bare RuAl(110), surface Ru atom (bonded to 6 Al and 4 Ru, and to O of the adsorbate; 0.1 Å above the adsorbate-free surface's top heavy atom; one of 2 alike) beside reacted N2O (split into N2 (on Ru) and O (on Al and Ru)), coverage 1.00 per nm²; RPBE ΔSCF on r2SCAN+rVV10 geometries (remark: its lab check passed, but had no case like this; its calibration, in a metal, may not carry over; other products may be lower); Fermi-referenced Ru 3d5/2 XPS binding energy calibrated to a single measured peak: 279.07 eV
amorphous TiO2 surface with an OH density of 4.1 nm⁻², reaction C3H9OSi* + H2 → C3H10OSi + H* at a full inhibitor layer of (dimethylamino)trimethylsilane (bound by SiMe3(NMe2) + H* → SiC3H9* + C2H7N; 3.4 per nm²), 1.46 nm² surface unit cell; r2SCAN+rVV10 (remark: one patch of a glass that a learned potential made); Bader charge of the reacting Ti atom at the transition state: 2.26 e; Bader charge of the reacting O atom at the transition state: -1.45 e